Computed values

Calculations on the etch step *Ga + *OH + HF(g) + HF(g) → *Ga-F + HF(g) + H2O(g) (HF turning OH into H2O, with a second HF as the proton's relay, with its F going to Ga) on amorphous InGaZnO$_4$ (6.9 OH/nm²) (1.16 nm² cell) with HSE06-D3(BJ)//r²SCAN+rVV10 (remark: not checked against measurements; a barrierless path may exist; a higher saddle may lie on the way; one patch of a glass that a learned potential made; the product is barely a minimum; the saddle covers only a later part of the step; the saddle covers only part of the step; the surface is metastable, as it has a lower form) yield a reverse reaction barrier with the products still adsorbed of 0.02 eV.
With r²SCAN+rVV10, we obtain for an N dangling-bond defect (Ga2Al back-bonded) in the near-interface region of the Al$_2$O$_3$/Al$_{0.25}$Ga$_{0.75}$N(0001) stack (1.1 Å into the Al0.25Ga0.75N from interface 2, the N face, (000-1), of Al0.25Ga0.75N against Al2O3, total charge 0, reaction: N• + H2 → N-H + H) (remark: one path at one site in one model; a doubtful saddle; no saddle lies above both ends; not checked against measurements) an E$_a$,rev of 0.54 eV.
Calculations on a Si dangling bond with mixed back-bonding (two C, one N) near nitrided-SiO2-covered 4H-SiC(11-20) (0.6 Å into the 4H-SiC from interface 1, total charge 0, reaction: Si-F + H2O → Si-OH + HF) with RPBE (remark: one path at one site in one model; an end point may not be fully relaxed; not checked against measurements) yield an E$_a$,rev of 0.36 eV.
Calculations on the etch step *Al + *OH + HF(g) + HF(g) → *Al-F + HF(g) + H2O(g) (HF turning OH into H2O, with a second HF as the proton's relay) on AlN(0001) with a mixed 3:1 OH:H$_2$O termination covering all outermost Al atoms (1.00 nm² cell) with HSE06-D3(BJ)//r²SCAN+rVV10 (remark: not checked against measurements; a higher saddle may lie on the way; other bonds change too; the polar slab has an unscreened field; the saddle covers only a later part of the step; the saddle covers only part of the step; the surface is metastable, as it has a lower form) yield an E(TS) − E(adsorbed products) of 0.68 eV.
With r2SCAN meta-GGA, we obtain for a regular O atom near the interface of amorphous SiO2 on amorphous InGaZnO4 (2.2 Å into the amorphous InGaZnO4 from interface 1, total charge +1, reaction: O-H → H on another O, sought towards the channel's middle) (remark: one path at one site in one model; the products have a lower arrangement; not checked against measurements) an E$_a$,rev of 0.34 eV and an energy of the final state relative to the initial state of 0.07 eV.
Calculations on N_2O≡Si dangling bond near the Si(001)/Si$_2$N$_2$O interface (3.5 Å into the amorphous Si2N2O from interface 1, total charge 0, reaction: Si• + HCl → Si-Cl + H) with r²SCAN+rVV10 (remark: one path at one site in one model; an end point may not be fully relaxed; more than one step, with one saddle converged; the products have a lower arrangement; not checked against measurements) yield an E$_a$,rev of 0.19 eV.
Calculations on the reaction O-H* + O-SiH2(NHtBu)* → (O)2SiH2* + tBuNH2 (later ligand exchange; following O-H* + SiH2(NHtBu)2 → O-SiH2(NHtBu)* + tBuNH2; the grafted Si is bonded to one O of the surface) on α-Al$_2$O$_3$(0001), hydroxylated, 15.3 bridging OH groups/nm² (1.37 nm² cell) with rev-vdW-DF2//r²SCAN+rVV10 (remark: r2SCAN+rVV10 missed its lab check on barriers; a higher saddle may lie on the way; the by-product is still bonded) yield a reverse activation barrier measured from the adsorbed final state of 0.33 eV.
Calculations on the etch step *RhF3 + *F → RhF4(g) (the Rh is an adatom, and takes F from the terrace) on (111) surface of rhodium carrying 9.1 F per nm² on the terrace (0.99 nm² cell) with r²SCAN+rVV10 (remark: not checked against measurements; its electronic state is in doubt; r2SCAN+rVV10's magnetism here may be an artefact) yield a reverse reaction barrier with the products still adsorbed of 0.89 eV.
Calculations on oxygen vacancy (V_O) close to the interface between amorphous HfO$_2$ and amorphous InGaZn$_4$O$_7$ (0.8 Å into the amorphous HfO2 from interface 2, total charge +2, reaction: H in the O vacancy + H on a nearby anion → the vacancy + H2) with HSE06 hybrid DFT (remark: one path at one site in one model; the products have a lower arrangement; not checked against measurements) yield an E$_a$,rev of 0.10 eV.
Calculations on the etch step (*N)SiF3 + H2O(g) + H2O(g) → *NH + H2O(g) + SiF3(OH)(g) (H2O breaking the last Si-N back bond, with a second H2O as the proton's relay; once the site has reacted with 2 HF; the site also has a dative bond) on β-phase Si$_3$N$_4$(0001) with mixed surface termination, 6.0 NH$_2$ plus 6.0 NH per nm² (1.50 nm² cell) with rev-vdW-DF2//r²SCAN+rVV10 (remark: r2SCAN+rVV10 missed its lab check on barriers; a higher saddle may lie on the way; other bonds change too; the by-product is still bonded; the reference surface relaxed to a lower form) yield a reverse reaction barrier with the products still adsorbed of 1.40 eV and a max_(i<j) (E$_j$ − E$_i$) along the reaction path, including desorption of 1.23 eV.
With HSE06 hybrid DFT, we obtain for an O vacancy near the interface of amorphous ZrO2 on amorphous SiO2 (0.3 Å into the amorphous ZrO2 from interface 1, total charge 0, reaction: the O vacancy + H2 → 2 H on its cations) (remark: one path at one site in one model; the H2 is bound to the site; not checked against measurements) an E$_a$,rev of 1.31 eV.
With RPBE, we obtain for a near-interface dangling-bond defect on a Si atom bonded to three O atoms, in SiO$_2$ on (001) silicon (model 2) (2.6 Å into the amorphous SiO2 from interface 1, total charge 0, reaction: Si-H → bare Si + H on a nearby anion) (remark: one path at one site in one model; the products have a lower arrangement; the same calculation in HSE06 missed its lab check) an E$_a$,rev of 0.81 eV and an energy of the final state relative to the initial state of 2.53 eV.
With HSE06 hybrid DFT, we obtain for oxygen vacancy (V_O) close to the interface between amorphous HfO$_2$ and amorphous SiO$_2$ (1.2 Å into the amorphous HfO2 from interface 1, total charge +1, reaction: H in the O vacancy → the vacancy + H on a nearby anion) (remark: one path at one site in one model; the products have a lower arrangement; not checked against measurements) an E$_a$,rev of 0.17 eV and an energy of the final state relative to the initial state of 2.80 eV.
With rev-vdW-DF2//r²SCAN+rVV10, we obtain for the etch step F2(g) → F (near the surface, with no covalent bond to it) + F (on the site's own Si), with none of the surface's bonds parted, where F isn't free, but shares its unpaired electron with O, 2.1 Å away (the first reaction of F2 near the Si-O back bond of (*O)3SiF) on OH-terminated α-cristobalite SiO$_2$(101) (4.9 single silanols/nm²) (1.63 nm² cell) (remark: r2SCAN+rVV10 missed its lab check on barriers; a lower path may exist; a spin crossing wasn't calculated; another bond may react more easily; its electronic state is in doubt) a reverse reaction barrier of 0.38 eV.
With HISS, we obtain for a regular In-O bond near the interface of amorphous Al2O3 on amorphous InGaZnO4 (3.3 Å into the amorphous InGaZnO4 from interface 2, total charge 0, reaction: In-O + H2 → In-H + H-O) (remark: one path at one site in one model; may include a change elsewhere in the stack; the products have a lower arrangement; not checked against measurements) an E$_a$,rev of 0.34 eV and an energy of the final state relative to the initial state of 0.71 eV.
With HSE06 hybrid DFT, we obtain for a dangling bond on a Ge atom back-bonded to two Ge and one Si, near the interface between SiO$_2$ and unstrained Si$_{0.25}$Ge$_{0.75}$(001) (0.5 Å into the Si0.25Ge0.75 from interface 2, total charge 0, reaction: Ge• + H2 → Ge-H + H) (remark: one path at one site in one model; the released atom ends up bonded, not free; this method missed its lab check) an E$_a$,rev of 1.03 eV.